Calculated properties

HSE06-D3(BJ)//r2SCAN+rVV10 predicts that the reaction O-H* + O-NbCl4* → (O)2NbCl3* + HCl (later ligand exchange; following O-H* + NbCl5 → O-NbCl4* + HCl; the grafted Nb is bonded to one O and one OH of the surface) on amorphous SiO2 with 4.1 OH groups per square nanometer (1.45 nm² cell) (remark: r2SCAN+rVV10 missed its lab check on barriers; a higher saddle may lie on the way; one patch of a glass that a learned potential made) has a barrier height of 0.58 eV, an activation energy of the reverse reaction starting from the adsorbed products of 0.17 eV and an energetic span δE, max(Ej − Ei) with state j after state i, desorption included of 0.77 eV.